* 1T-PdSe2, -2% [0001] uniaxial strain: OFR2 density of states within about 0.2 eV of the Fermi level 0.402 states/eV per atom, mean Fermi velocity 5.451 10⁵ m/s, energy relative to the unstrained cell 1.457 meV/atom, uniaxial stress, positive in tension -1.039 GPa
* Mg6CuGa2 [No. 189]: MS-B86bl density of states within about 0.2 eV of the Fermi level 0.386 states/eV per atom
* Co3CuAl2 [No. 99], -1.5% equibiaxial strain in (001): optB88-vdW density of states within about 0.2 eV of the Fermi level 0.783 states/eV per atom, spin polarisation near the Fermi level -42.21 %, largest spin moment on one atom 1.310 μB, energy relative to the unstrained cell 2.483 meV/atom, mean in-plane stress, positive in tension -2.214 GPa
* ThSi2-type YSi2 [I41/amd], +1.5% uniaxial strain along [100]: DFT (PBEsol) density of states within about 0.2 eV of the Fermi level 0.409 states/eV per atom, energy relative to the unstrained cell 0.292 meV/atom, uniaxial stress, positive in tension 0.786 GPa
* Co2MnNiB2 [No. 42], [001], [100] shear strain component = +2.25%: AM05 density of states within about 0.2 eV of the Fermi level 0.993 states/eV per atom, spin polarisation near the Fermi level -38.28 %, largest spin moment on one atom 2.443 μB
* NbCoRuSi2 [No. 119], with the lattice vectors of NbCoNiSi2: r2SCAN+rVV10 density of states within about 0.2 eV of the Fermi level 0.621 states/eV per atom
* TiWSi [No. 129], with the lattice vectors of TiVSi: HISS density of states within about 0.2 eV of the Fermi level 0.401 states/eV per atom
* inverse perovskite La3InO, pressure: 1 GPa: MS-PBEl density of states within about 0.2 eV of the Fermi level 0.569 states/eV per atom
* Ru3AuAl4 [No. 47]: TM density of states within about 0.2 eV of the Fermi level 0.215 states/eV per atom
* Cr3Ge [Pm-3n], -2% biaxial strain in the (001) plane: r2SCAN meta-GGA density of states within about 0.2 eV of the Fermi level 0.708 states/eV per atom, energy relative to the unstrained cell 16.68 meV/atom, mean in-plane stress, positive in tension -11.81 GPa
* ZrNbMo [Imma]: HSEsol density of states within about 0.2 eV of the Fermi level 0.871 states/eV per atom
* LaFe2C2 [No. 139], +4.5% biaxial strain parallel to (001), zero out-of-plane strain: r2SCAN meta-GGA density of states within about 0.2 eV of the Fermi level 0.578 states/eV per atom, energy relative to the unstrained cell 57.06 meV/atom, mean in-plane stress, positive in tension 15.57 GPa
* SrCoCu2O4 [No. 123]: HSE06 hybrid DFT (remark: doubtful: the cells may be in different spin or electronic states, so their differences needn't come from the stated change) density of states within about 0.2 eV of the Fermi level 0.179 states/eV per atom, spin polarisation near the Fermi level 36.61 %, largest spin moment on one atom 2.031 μB
* tetragonal CsO2: WC density of states within about 0.2 eV of the Fermi level 2.238 states/eV per atom, mean Fermi velocity 1.003 10⁵ m/s, Drude plasma energy (mean over directions) 1.874 eV, Drude plasma energy (in the basal plane) 1.472 eV, Drude plasma energy (along c) 2.490 eV, resistivity times mean free path, ρλ (mean over directions) 13.51 10⁻¹⁶ Ω m²
* TaOs2In [Fm-3m]: DFT (PBEsol) density of states within about 0.2 eV of the Fermi level 0.062 states/eV per atom
* BaPdZnAs2 [I-4m2]: r2SCAN meta-GGA density of states within about 0.2 eV of the Fermi level 0.502 states/eV per atom, Drude plasma energy (mean over directions) 4.027 eV, Drude plasma energy (in the basal plane) 4.441 eV, Drude plasma energy (along c) 3.038 eV, resistivity times mean free path, ρλ (mean over directions) 16.28 10⁻¹⁶ Ω m², resistivity times mean free path, ρλ (in the basal plane) 13.33 10⁻¹⁶ Ω m²
* Ni6In2C [No. 225]: r2SCAN meta-GGA density of states within about 0.2 eV of the Fermi level 0.634 states/eV per atom
* Ti3Si [No. 223]: DFT-LDA density of states within about 0.2 eV of the Fermi level 1.433 states/eV per atom
* ScZrTi2P2 [No. 107]: LAK density of states within about 0.2 eV of the Fermi level 0.640 states/eV per atom
* Ba2Sc2P2O [No. 139]: DFT (PBEsol) density of states within about 0.2 eV of the Fermi level 0.663 states/eV per atom, shear modulus (Hill average) 21.32 GPa, Young's modulus (Hill average) 52.07 GPa, elastic constant C11 133.8 GPa, elastic constant C12 30.88 GPa, elastic constant C13 12.28 GPa
* CoNiCd2 [No. 123]: r2SCAN meta-GGA density of states within about 0.2 eV of the Fermi level 0.437 states/eV per atom, mean Fermi velocity 5.181 10⁵ m/s, spin polarisation near the Fermi level -7.21 %, largest spin moment on one atom 1.806 μB
* ZrNbF6 [No. 225], with the lattice vectors of TiNbF6: WC (remark: doubtful: a missing or small moment may come from starting with too little spin, or none) density of states within about 0.2 eV of the Fermi level 0.878 states/eV per atom
* SnZn3Se3Te [No. 160]: mBEEF density of states within about 0.2 eV of the Fermi level 0.168 states/eV per atom
* MgCuNiAl [F-43m]: r2SCAN meta-GGA density of states within about 0.2 eV of the Fermi level 0.348 states/eV per atom, mean Fermi velocity 8.851 10⁵ m/s, Drude plasma energy (mean over directions) 7.506 eV, resistivity times mean free path, ρλ (mean over directions) 7.977 10⁻¹⁶ Ω m²